DFT results

Task: estimate the RPA@PBEsol//r2SCAN+rVV10 result for HNMe2 adsorbed on bare Ru(0001) (molecular adsorption, coverage 0.99 nm⁻²) (remark: this method missed its lab check).
Answer: adsorption energy E_ads (negative = exothermic) -1.30 eV

Q: What does DFT (r2SCAN) give for an extra Cl atom in amorphous Ti42Si8N50 (in one cell, at the highest saddle of the easiest endless path, with nearby atoms Si 2.08, Ti 2.35, Ti 2.67, Ti 2.73 Å away, without zero-point energy) (remark: not checked against measurements; the glass itself settled at a saddle, which makes this unsure; for H in metallic glasses such barriers are mostly above the measured ones; a learned potential made the glass)?
A: The permeability activation energy EΦ per atom referenced to Cl₂(g) is 1.93 eV.

Task: estimate the RPBE//r2SCAN+rVV10 result for the reaction ZnEt2 → ZnEt* + Et* (dissociative adsorption) on bare Mo(110) (1.12 nm² cell) (remark: not checked against measurements).
Answer: pre-reaction adsorption energy, negative when bound -0.35 eV, E(product) − E(separated reactants) -1.09 eV and energy of reaction from isolated reactants to product, at the best site identified -1.23 eV

Q: What does r2SCAN+rVV10 give for the band of the C-H stretch of CH2 bonded to C and N (the higher in wavenumber of 2 such; 2 modes per cell) at the reacting site after the step Hf(NEtMe)4 → Hf(NEtMe)3* + NEtMe* on adsorbate-free Si(100) with tilted dimers in a p(2×2) arrangement (1.2 nm² surface cell) (remark: not checked against measurements; this method's intensities are noisy on Si and Ge, and weak ones by twofold or more; the product may have lower forms)?
A: The absolute IR intensity A per cell (E-field perpendicular to the surface) is 7.3 km/mol.

Q: What does DFT (r2SCAN) give for hydrogen interstitial (H_i) in a-In-Ga-Zn-O with In:Ga:Zn = 1:1:2 (+1 charge, hydroxyl H on an O linked to Zn at 1.94, 2.14, 2.16 Å, next O at 2.74 Å from H) (remark: a learned potential made the glass; this method's wavenumbers just missed their lab check)?
A: The O-H stretching vibration wavenumber without anharmonic correction is 3718 cm-1, the oxygen–hydrogen bond length is 0.967 Å and the net charge on H by Bader partitioning is 0.57 e.

Task: estimate the DFT (r2SCAN) result for ZrO₂ in the monoclinic P21/c structure, La content 6.25% of cation sites, oxygen-vacancy content 1.56% compensating and 1.56% uncompensated, per oxygen site (0 GPa, Zr₃₀La₂O₆₂ quasirandom supercell, single configuration) (remark: not checked against measurements).
Answer: energy difference from the polar Pca2_1 phase, E − E(Pca2_1) -23.7 meV per formula unit

Q: What does RPBE on rescaled r2SCAN geometries give for H bound to the C vacancy in trigonal Ta₂C (space group #164) (remark: not checked against measurements)?
A: The log₁₀ cv for 50% H trapping at 100 °C (cv in vacancies per host atom) is -6.3, the log₁₀ cv for 50% H trapping at 400 °C (cv in vacancies per host atom) is -3.7 and the log₁₀ cv for 50% H trapping at 800 °C (cv in vacancies per host atom) is -2.5.

Q: What does HISS give for interstitial F in a-InGaZnO₄ at a reduced density of 5.24 g/cm³ (fluoride site at q = -1, bond lengths F–Zn 1.94 Å and F–Ga 2.02 Å, EF at the CBM, referenced to ½F₂) (remark: a learned potential made the glass; not checked against measurements; one site in one model; includes a lasting rearrangement of the glass)?
A: The energy required to form the defect in charge state -1 is -3.72 eV.

Q: What does ωB97M-V//ωB97X-D3(BJ) give for gaseous InH(NH2) (name: amidohydridoindium) (remark: a structure keeps a stray imaginary mode)?
A: The In 5p character of the excess-electron orbital in the relaxed anion is 43 %, the In 5s character of the excess-electron orbital in the relaxed anion is 32 %, the H 1s character of the excess-electron orbital in the relaxed anion is 18 % and the r_rms (added-electron orbital, anion at its optimized geometry) is 2.1 Å.

Task: estimate the r2SCAN+rVV10 with PBEsol's Born charges and ε∞ result for SrTiO₃ crystallized in a perovskite lattice ((110) film clamped to the lattice of SrIrO3, space group Cc, pseudocubic axes a ≤ b, single domain at 0 K and fixed strain) (remark: this method missed its lab check; a very soft mode makes the permittivity uncertain normal to the film; the cell is polar, so this may be a frozen ferroelectric's response; its symmetry isn't settled; omits the quantum motion that keeps real SrTiO3 non-polar).
Answer: minimum eigenvalue of the total (electronic + ionic) dielectric tensor 87.6, intermediate principal static relative permittivity 580 and ε_static (largest eigenvalue) 1380

Task: estimate the r2SCAN+rVV10 result for the reaction N-H* + Ru(EtCp)2 → N-Ru(EtCp)* + EtCpH (Ru(EtCp)2 = bis(ethylcyclopentadienyl)ruthenium) at a full inhibitor layer of HCOOH (bound by HCOOH + NH2* → CHO2* + NH3; 4.3 per nm²) on amorphous Si₃N₄ with 4.3×10¹⁴ cm⁻² NH₂ and 4.3×10¹⁴ cm⁻² NH (surface cell area 1.16 nm²) (remark: one patch of a glass that a learned potential made; the slab has a lower form).
Answer: Bader atomic charge of the N atom taking part in the reaction, at the transition state -1.98 e, Bader atomic charge of the H atom taking part in the reaction, at the transition state 0.13 e, Bader atomic charge of the Ru atom taking part in the reaction, at the transition state 0.76 e and Bader atomic charge of the C atom taking part in the reaction, at the transition state -0.16 e

Q: What does RPBE on r2SCAN+rVV10 geometries give for a polar o-phase (Pca21) Hf₀.₅Zr₀.₅O₂(001) capacitor with LaO-terminated LaNiO₃(001) top and bottom electrodes shorted together (8 cation planes thick, ordered alloy, cubic perovskite LaNiO3 strained to fit the film, abrupt single-domain model, polarization counted from cubic fluorite) (remark: the same calculation in r2SCAN+rVV10 missed its lab check; the electrode is strained by up to 6.2%; an electrode reconstructed; includes any change in the interface's bonding)?
A: The electron barrier change ΔΦn upon polarization switching (away from the electrode minus toward it) is 0.30 eV.